Simulation summary

DD-r²SCAN run on 4H-silicon carbide, vacancy–phosphorus defect pair (V_Si–P_C), on the hexagonal site of Si and the quasi-cubic site of C, magnetic moment 0 μB at charge -1 and 1 μB at charge -2, metastable configuration at charge -2 (remark: the same atoms are lower as another defect) finished: mass-weighted displacement ΔQ between the charge states (-1/-2) = 1.99 amu^½ Å, largest displacement of an atom between the charge states (-1/-2) = 0.28 Å